DFT (PBE) gives a nanosheet of B$_{2}$S$_{2}$Te a density of states within about 0.4 eV of the Fermi level of 0.299 states/eV per atom.

vdW-DF2 gives aluminum-site cadmium in RhCuAl$_{4}$ in No. 97 (1 out of 16) a density of states within about 0.4 eV of the Fermi level of 0.421 states/eV per atom.

r²SCAN+rVV10 gives KNaInAl in No. 119 a density of states within about 0.4 eV of the Fermi level of 0.140 states/eV per atom.

DFT (PBE) gives siderite (FeCO$_{3}$) in No. 167 a density of states within about 0.4 eV of the Fermi level of 0.590 states/eV per atom, a spin polarisation near the Fermi level of -100 % and a largest spin moment on one atom of 3.419 μB. Measurements on it find an ordered moment of 5 μB (calcite type, for Fe, neutron diffraction).